First-principles data

TlTaO4 (Cmc21) was studied in HSE06@PBE, where its computed minimum direct band gap equals 2.137 eV.